DFT results

| Compound | Space group | System | experiment | Method | Result |
|---|---|---|---|---|---|
| 2H-gallium monoarsenide | - | (11-20) face, 6.1 Å slab | GaAs (F-43m): electron affinity 4.07 eV (p-type) | HSE06@PBE | electron affinity 4.20 eV |
| GeHf2O6 | No. 21 | - | - | SevenNet-l3i5 (machine-learned potential) | volume 22.2 Å³/atom |
| Sn4SeS7 | No. 156 | - | - | r²SCAN+rVV10 | formation energy -0.58 eV/atom |
| MgZnHfSnO6 | No. 146 | - | - | SevenNet-0 (machine-learned potential) | shear modulus (Hill average) 73.26 GPa; Young's modulus (Hill average) 190.8 GPa; elastic constant C11 273.3 GPa; elastic constant C12 124.3 GPa; elastic constant C13 106.8 GPa; elastic constant C33 231.0 GPa |